Calculated properties

[r²SCAN] Co4FeNi12Pt (space group #2): volume per atom = 10.9 Å3/atom
[r²SCAN] MgO8V3 (space group #12): E_f = -2.66 eV atom⁻¹
[PET-OMat-S (machine-learned potential)] EuNiSn3 (space group #107), +0.8% (001) biaxial strain: ΔE vs. the undeformed cell = 0.921 meV/atom, average in-plane stress (σ_xx + σ_yy)/2 (tensile > 0) = 0.770 GPa
[B3LYP] tritin tetraoxide (space group #14), uniaxial strain ∥ [001]: +1.5%: theoretical lowest direct band-gap energy E_dir = 3.383 eV
[WC] GeLi3 (space group #225): DOS within ~0.2 eV of E_F = 0.334 states/eV per atom, average band velocity magnitude at E_F = 7.519 10⁵ m/s
[PET-OMAD-S (machine-learned potential)] Mo4W5 (space group P-3m1): compression modulus = 281 GPa
[PET-OMat-S (machine-learned potential)] S7SnZn6 (space group #160): E_f = -0.71 eV atom⁻¹
[LDA] Ni2Si2Zn (space group #12): DOS within ~0.2 eV of E_F = 0.309 states/eV per atom
[PBEsol+SOC] Pt4PdNi5 (space group P4/mmm): DOS within ~0.2 eV of E_F = 1.573 states/eV per atom, largest single-site spin moment (m_max) = 0.684 Bohr magnetons, magnitude of the largest atomic orbital magnetic moment = 0.070 Bohr magnetons
[HSE06+D3] carbonyl sulphide (space group #160), at a pressure of 4 GPa: ΔV/V = -27.15 %
[PBEsol] AlAs3In2 (space group #63): E_f = -0.09 eV atom⁻¹
[r²SCAN] P6PtSr (space group #12): volume per atom = 21.8 Å3/atom
[r²SCAN] ordered Zr0.5Ti0.5Hf2TaGe2 (space group #25): E_f = -0.38 eV atom⁻¹
[HSE06] Ag2Pd3Sn (space group #65): DOS within ~0.2 eV of E_F = 0.225 states/eV per atom
[r²SCAN+D3(BJ)-ATM] C28H16N2 (space group C2/c), +2.4% shear strain between [010] and [001]: ΔE vs. the undeformed cell = 0.036 meV/atom, shearing stress (τ) = 0.039 GPa
[r²SCAN] SrLaCu2Ge12 (space group I4/mmm): ρ = 6.186 g/cm3, ⟨d_NN⟩ = 2.596 Å, unit-cell parameter a = 7.028 Å, lattice parameter c = 13.32 Å, avg. NN distance at the Ge site (5 neighbors) = 2.633 Å
[r²SCAN+rVV10] ZrTa2SnSe8 (space group P2/m), +2% uniaxial strain along [010] (remark: doubtful: the cells may differ in a second way, such as a distortion that only some of them made, so their differences needn't come from the stated change): volume per atom = 25.1 Å3/atom
[MACE-MPA-0 (machine-learned potential)] BiIn2Te (space group #166): E_f = -0.12 eV atom⁻¹
[HSE06] Au3Pt4Sn (space group #139): DOS within ~0.2 eV of E_F = 0.273 states/eV per atom
[PBEsol] tellurium (space group #221): compression modulus = 58 GPa [lab value: Te (P3121): bulk modulus 23 GPa (298 K)]
[PBEsol] Eu3SnTe5Zn (space group #160), at a pressure of 2 GPa: net spin moment = 2.09 Bohr magnetons per atom
[HSE06+D3] carbon diselenide (space group #62): longest C–neighbour distance in the first coordination sphere = 1.688 Å
[r²SCAN+rVV10] MoSe4Sn (space group #8), at a pressure of 2 GPa: unit-cell parameter a = 11.97 Å, unit-cell parameter b = 3.490 Å, lattice parameter c = 6.526 Å, ρ = 6.589 g/cm3, ⟨d_NN⟩ = 2.567 Å, min. Sn–1NN distance = 2.740 Å
[PBEsol] BiSc2Te3Y2 (space group #65): DOS within ~0.2 eV of E_F = 0.575 states/eV per atom